{"compound": "[Al(N(CH3)2)2Cl] adsorbed on the CoAl(110) slab with both Al and Co in its terminating layer", "method": "rev-vdW-DF2", "d(Al_ads–Co_surf), shortest [Å]": 2.37, "shortest bond from adsorbate Al to surface Al [Å]": 2.87, "d(N_ads–Al_surf), shortest [Å]": 2.06, "adsorbate Al–N bond length [Å]": 1.98, "adsorbate C–N bond length [Å]": 1.48, "adsorbate Al–Cl bond length [Å]": 2.18}